Computed values

crystal; symmetry; system; functional; V/N [Å3/atom]
Al3Ru2Ti; P4/mmm, No. 123; -; DFT (r2SCAN); 14.3
rhombohedral TaBiBa2O6; -; -; DFT (r2SCAN); 15.8
Hf2S; P63/mmc; +1.2% biaxial strain in the (10-10) plane; hybrid DFT (HSE06); 19.7
AlIn3SbAs3; Cm, No. 8; -; hybrid DFT (HSE06); 28.5
MgCdZnSe2S; P1; -; hybrid DFT (HSE06); 24.9
MgCdHgSnO4; Cm; -; DFT (r2SCAN); 14.9
YAgSeS; P3m1; -; hybrid DFT (HSE06); 24.9
V5NbHf2S12; P1, No. 1; (001) biaxial strain, ε = +3.6%; DFT (r2SCAN); 21.0